According to DFT (r2SCAN), K3NaBe2F8 (P-3m1, #164) has a calculated Eg^dir of 8.01 eV.
According to hybrid DFT (HSE06), CaMg2Bi2 (P-3m1, #164) has a calculated Eg^dir of 1.12 eV, a calculated band gap with SOC of 0.51 eV and a calculated lowest direct energy gap with spin–orbit effects of 0.51 eV.
According to hybrid DFT (HSE06), Er2MgSe4 spinel (remark: 4f levels left out) has a calculated Eg^dir of 2.18 eV.
At the DFT (r2SCAN) level, YSiF7 (P2_1/c, #14) shows a calculated Eg^dir of 8.65 eV.
At the hybrid DFT (HSE06) level, Nd2ThS5 (Pnma) (remark: 4f levels left out) shows a calculated Eg^dir of 2.24 eV, a calculated band gap with SOC of 2.16 eV and a calculated lowest direct energy gap with spin–orbit effects of 2.16 eV.
According to DFT (r2SCAN), K4SiO4 (P2_1/c, #14) has a calculated Eg^dir of 3.73 eV.
According to hybrid DFT (HSE06), Fe2RuBr8 (C2/m) has a calculated Eg^dir of 1.51 eV.
At the hybrid DFT (HSE06) level, K3Y2NpS6 (C2/m, #12) shows a calculated Eg^dir of 2.08 eV.